Computed values

amorphous phase of InGaZnO4 (270 K/ps quench), In atom (bonded to 5 O; 3.77 Å from the defect) at an O vacancy (charge +2; the missing O was bonded to 2 In and 1 Ga; nearest metals In at 2.6 Å, In at 2.6 Å, Zn at 2.8 Å, In at 2.9 Å and Ga at 3.1 Å)
functional: LAK on r2SCAN geometries
remark: such values missed their lab check, which had only other elements; a learned potential made the glass
¹¹⁵In NQCC (C_Q): 104 MHz

clean TiN(100), reaction [C5H7O2]* + WCl5 → Cl* + [C5H7O2]WCl4* at a full inhibitor layer of acetylacetone (enol) (bound by Hacac → C5H7O2* + ½ H2; 3.4 per nm²), lateral cell area 1.78 nm², under 10 Pa of gas
functional: transition-state theory on r2SCAN+rVV10
remark: not checked against measurements; each molecule is taken to wait as the bound ion; other bonds change too; with estimated vibrations
log10 of the backward rate constant (s⁻¹) at 400 °C: 1.5

alumina (Al2O3) (space group R-3c), α-Al2O3 structure type, biaxial tension, εxx = εyy, σzz = 0, z ⊥ (0001)
functional: PBEsol
remark: past the first instability in r2SCAN
average biaxial true stress at 16% equibiaxial strain: 50.8 GPa
average biaxial true stress at 18% equibiaxial strain: 51.7 GPa
average biaxial true stress at 20% equibiaxial strain: 51.6 GPa
average biaxial true stress at 22% equibiaxial strain: 48.9 GPa

the reaction CH3C* → CH2C* + H* on Pt(111)
functional: rev-vdW-DF2
transition-state C–H bond length for the bond being broken: 1.64 Å
magnitude of the imaginary vibrational wavenumber at the saddle point, slab kept rigid: 742 cm⁻¹
total net Bader charge of the adsorbed species in the TS geometry: 0.00 e
zero-point energy correction to the forward activation energy: -0.13 eV

a free-standing (100) film of 5 cation layers cut from non-polar orthorhombic (Pbcn) HfO2, indexed on a 4.9 × 5.7 × 5.2 Å cell, bare
functional: HSE06 on r2SCAN+rVV10 geometries
remark: not checked against measurements; the k-mesh can miss a band edge
electron affinity measured from the bulk EC to the mean of the two surface vacuum levels: 2.40 eV

gaseous Ru(dmbd)(CO)2, name: dicarbonyl(2,3-dimethylbutadiene)ruthenium
functional: ωB97M-V//ωB97X-D3(BJ)
C 2p character of the added electron's orbital in the geometry-optimised anion: 40 %
Ru 4d character of the added electron's orbital in the geometry-optimised anion: 32 %
Ru 5s character of the added electron's orbital in the geometry-optimised anion: 10 %
O 2p character of the added electron's orbital in the geometry-optimised anion: 7 %
portion of the geometry-optimised anion's extra-electron orbital falling outside the shells occupied in the free atoms: 6 %
r.m.s. radius of the attached electron's orbital in the geometry-optimised anion: 2.1 Å

gaseous CoF(OH)⁻, anion of: fluoro(hydroxo)cobalt
functional: ωB97M-V//ωB97X-D3(BJ)
2S+1 (ground state): 3

clean Cu2O(111), ligand transfer O* + NbF5 → O-NbF4* + F*, which hands F to a top Cu atom (originally bonded to 1 O), surface unit cell of 1.24 nm²
functional: transition-state theory on RPBE//r2SCAN+rVV10
remark: not checked against measurements; a higher saddle may lie on the way; a ligand has nearly transferred in the adsorbed state; a lower path may exist; a spin crossing wasn't calculated; a surface atom is also pulled from its site; an electron probably moves on adsorption; its electronic state is in doubt; much of the barrier may be the way back from a partly reacted state; other bonds change too; the surface has already gained unpaired spins
lg(k/s⁻¹) at 150 °C, reactant already adsorbed: 6.0
lg(k/s⁻¹) at 250 °C, reactant already adsorbed: 7.5
lg(k/s⁻¹) at 350 °C, reactant already adsorbed: 8.6